Simulation summary

| crystal | symmetry | theory | remark | result |
|---|---|---|---|---|
| SrTa2O6 | P-31m | r²SCAN | without LO-TO splitting | highest-frequency Γ mode without LO–TO splitting 768 1/cm |
| TaNb5Cd3Ag | No. 38 | PET-MAD-S 1.6 (machine-learned potential) | - | VRH shear modulus G 45.78 GPa; E_VRH 122.0 GPa; maximum zone-centre vibrational frequency of the computational cell 218.0 1/cm; energy relative to the composition-weighted average of Ta6Cd3Ag and Nb6Cd3Ag in their Amm2 forms -3.595 meV/atom; ν (Hill average) 0.333; vL (polycrystal) 4.347 km s⁻¹ |
| CaZr2SeO8 | No. 65 | HSE06 | - | cell volume per atom 12.0 Å³/atom |
| Rb2PBr5 | No. 107 | r²SCAN | - | cell volume per atom 35.8 Å³/atom |